Co$_{5}$Ni$_{2}$SiGe$_{3}$ (space group P$\bar{6}$m2, No. 187), at 6 gigapascals
functional: PBEsol
electronic density of states near the Fermi level (within about 0.4 eV): 0.840 states/eV per atom
spin polarisation near the Fermi level: -24.47 %
max. atomic spin moment m$_{s}$: 0.881 μB

hafnium zirconium nitride (HfZr$_{2}$N$_{3}$) (space group Cmmm, No. 65)
functional: PBE
electronic density of states near the Fermi level (within about 0.4 eV): 0.308 states/eV per atom

Sn$_{2}$Mo$_{2}$SSe$_{7}$ (space group P3m1, No. 156)
functional: rev-vdW-DF2
electronic density of states near the Fermi level (within about 0.4 eV): 0.390 states/eV per atom

scandium selenide (ScSe) (space group P$\bar{3}$m1, No. 164), +1% equibiaxial strain in (0001)
functional: LDA
electronic density of states near the Fermi level (within about 0.4 eV): 0.472 states/eV per atom

titanium vanadium oxide (TiV$_{3}$O$_{8}$) (space group Cm, No. 8), -1.2% equibiaxial strain in (001)
functional: r2SCAN
electronic density of states near the Fermi level (within about 0.4 eV): 0.244 states/eV per atom
spin polarisation near the Fermi level: 99.72 %
max. atomic spin moment m$_{s}$: 1.235 μB
elastic strain energy: 3.993 meV atom⁻¹
average of the two in-plane principal stresses (tension taken as positive): -4.342 GPa

sodium lithium tantalum oxide (NaLiTaO$_{2}$) (space group Cm, No. 8)
functional: PBEsol
electronic density of states near the Fermi level (within about 0.4 eV): 0.277 states/eV per atom

Rh-Co-Cu-Ni compound RhCoCuNi (space group Pmm2, No. 25), ordered Pmm2 structure with 50% unlike-atom pairs
functional: PBEsol
electronic density of states near the Fermi level (within about 0.4 eV): 1.322 states/eV per atom
spin polarisation near the Fermi level: -50.74 %
max. atomic spin moment m$_{s}$: 1.846 μB

In3Al3N2As4 (space group P3m1)
functional: PBEsol
electronic density of states near the Fermi level (within about 0.4 eV): 0.117 states/eV per atom

ω-WB$_{2}$
functional: r2SCAN+rVV10
electronic density of states near the Fermi level (within about 0.4 eV): 0.256 states/eV per atom
Voigt–Reuss–Hill shear modulus: 237.4 GPa
VRH Young's modulus: 577.9 GPa
elastic stiffness c11: 621.9 GPa
elastic stiffness c12: 155.1 GPa
elastic stiffness c13: 202.8 GPa

titanium niobium germanide (Ti$_{5}$Nb$_{5}$Ge$_{6}$) (space group Amm2, No. 38), uniaxial [100] strain of +2.4%
functional: PBE
electronic density of states near the Fermi level (within about 0.4 eV): 0.738 states/eV per atom

TiPd$_{6}$Ge$_{3}$Si$_{3}$ (space group P3m1, No. 156)
functional: LDA
remark: not the ground state
electronic density of states near the Fermi level (within about 0.4 eV): 0.552 states/eV per atom
spin polarisation near the Fermi level: 8.03 %
max. atomic spin moment m$_{s}$: 0.666 μB

ruthenium cobalt nickel silicide (Ru$_{2}$CoNiSi$_{8}$) (space group P4mm, No. 99), at 6 gigapascals
functional: PBEsol
electronic density of states near the Fermi level (within about 0.4 eV): 0.390 states/eV per atom

Be-Ru compound Be$_{2}$Ru (space group P6$_{3}$/mmc, No. 194)
functional: PBEsol
electronic density of states near the Fermi level (within about 0.4 eV): 0.622 states/eV per atom

Rh2Ni3Al10 (space group P4/mmm)
functional: PBEsol
electronic density of states near the Fermi level (within about 0.4 eV): 0.413 states/eV per atom

Cd$_{2}$Sn$_{2}$S$_{2}$TeSe (space group Pmm2, No. 25), same cell size and shape as Pb$_{2}$Sn$_{2}$S$_{2}$TeSe
functional: LAK
remark: doubtful
electronic density of states near the Fermi level (within about 0.4 eV): 0.192 states/eV per atom

hafnium niobium iridium oxide (HfNbIr$_{2}$O$_{8}$) (space group C2/m, No. 12), uniaxial [001] strain of +2%
functional: PBEsol
electronic density of states near the Fermi level (within about 0.4 eV): 0.310 states/eV per atom
elastic strain energy: 0.805 meV atom⁻¹
uniaxial tensile stress (negative in compression): 1.468 GPa

zirconium aluminum carbide (ZrAl$_{5}$C$_{6}$) (space group C2/m, No. 12)
functional: PBE
electronic density of states near the Fermi level (within about 0.4 eV): 0.527 states/eV per atom

vanadium tungsten molybdenum silicide (V$_{2}$WMoSi$_{8}$) (space group Cmm2, No. 35)
functional: r2SCAN
electronic density of states near the Fermi level (within about 0.4 eV): 0.304 states/eV per atom

Pd5Al3 (space group Pbam), +3% biaxial strain in the (010) plane, other dimensions held
functional: PBE
electronic density of states near the Fermi level (within about 0.4 eV): 0.343 states/eV per atom

MnPBr (space group Pca2$_{1}$, No. 29), moments aligned ferromagnetically
functional: PBEsol
electronic density of states near the Fermi level (within about 0.4 eV): 0.726 states/eV per atom
spin polarisation near the Fermi level: -75.27 %
max. atomic spin moment m$_{s}$: 1.170 μB

hafnium zirconium nitride (HfZrN$_{2}$) (space group C2/m, No. 12), R$\bar{3}$m configuration
functional: r2SCAN
electronic density of states near the Fermi level (within about 0.4 eV): 0.295 states/eV per atom
energy relative to the ordered C2 structure: -6.300 meV atom⁻¹

lanthanum palladium iron germanide (LaPdFeGe$_{2}$) (space group F222, No. 22), -2.4% (001) biaxial strain, out-of-plane dimension fixed
functional: PBEsol
electronic density of states near the Fermi level (within about 0.4 eV): 0.768 states/eV per atom
max. atomic spin moment m$_{s}$: 1.902 μB
elastic strain energy: 17.26 meV atom⁻¹
average of the two in-plane principal stresses (tension taken as positive): -6.493 GPa

rhenium molybdenum selenide (ReMoSe$_{4}$) (space group P$\bar{3}$m1, No. 164), same cell size and shape as SnMoSe$_{4}$
functional: rev-vdW-DF2
electronic density of states near the Fermi level (within about 0.4 eV): 0.419 states/eV per atom

chromium titanium niobium nitride (CrTiNbN$_{3}$) (space group P$\bar{3}$m1, No. 164), uniaxial [0001] strain of +3.6%
functional: PBEsol
electronic density of states near the Fermi level (within about 0.4 eV): 0.503 states/eV per atom
spin polarisation near the Fermi level: 12.11 %
max. atomic spin moment m$_{s}$: 2.242 μB
uniaxial tensile stress (negative in compression): 9.410 GPa

PtPdSi2 (space group Cc)
functional: PBE
electronic density of states near the Fermi level (within about 0.4 eV): 0.255 states/eV per atom
energy relative to the ordered P21/m structure: 3.131 meV atom⁻¹

nickel molybdenum silicide (Ni$_{6}$MoSi$_{6}$) (space group P6/mmm, No. 191)
functional: PBEsol
remark: doubtful
electronic density of states near the Fermi level (within about 0.4 eV): 0.428 states/eV per atom

WMo2ReS8 (tungsten molybdenum rhenium sulfide) (space group P3m1, trigonal), (0001) in-plane biaxial strain of -1%
functional: PBE+D3(BJ)
electronic density of states near the Fermi level (within about 0.4 eV): 0.245 states/eV per atom
max. atomic spin moment m$_{s}$: 0.000 μB
elastic strain energy: 2.450 meV atom⁻¹
average of the two in-plane principal stresses (tension taken as positive): -2.113 GPa

niobium hafnium oxide (NbHf$_{3}$O$_{8}$) (space group P2/m, No. 10), +3% [010] uniaxial strain, lateral dimensions fixed
functional: r2SCAN
remark: doubtful
electronic density of states near the Fermi level (within about 0.4 eV): 0.265 states/eV per atom

TiHf2NbO8 (space group Cmm2)
functional: vdW-DF2
remark: doubtful
electronic density of states near the Fermi level (within about 0.4 eV): 0.320 states/eV per atom
spin polarisation near the Fermi level: 56.70 %

Nb2WMoSe8 (space group Imm2)
functional: PBE+D3(BJ)
electronic density of states near the Fermi level (within about 0.4 eV): 0.399 states/eV per atom

tungsten molybdenum rhenium sulfide (W$_{2}$MoReS$_{8}$) (space group P$\bar{6}$m2, No. 187), at 1 gigapascals
functional: LDA
electronic density of states near the Fermi level (within about 0.4 eV): 0.299 states/eV per atom

tantalum tungsten molybdenum selenide (TaWMo$_{2}$Se$_{8}$) (space group Cm, No. 8), uniaxial [010] strain of +2.25%
functional: PBE+D3(BJ)
remark: doubtful
electronic density of states near the Fermi level (within about 0.4 eV): 0.270 states/eV per atom